Formula	System	Method	Remark	Result
pristine (001) facet of m-HfO2	surface Hf atom (bonded to 5 O, and to O of the adsorbate; 0.7 Å below the adsorbate-free surface's top heavy atom) beside reacted MoO2Cl2 (split into ClMoO2 (on Hf and O) and Cl (on Hf)), coverage 0.95 per nm²	r²SCAN on r²SCAN+rVV10 geometries	the surface is metastable, as it has a lower form; other products may be lower	atoms-in-molecules (AIM) charge on Hf in the ground state 2.62 e; q_Bader(Hf) with the core hole (hole charge included) 2.77 e
a-InGaZnO (In:Ga:Zn = 3:2:1)	Zn atom (bonded to 4 O at 1.94 to 2.14 Å), defect-free, quenched sample 1	DFT (r2SCAN)	such values missed their lab check; a learned potential made the glass	⁶⁷Zn NQCC (C_Q) 30.6 MHz; quadrupolar asymmetry parameter ηQ 0.21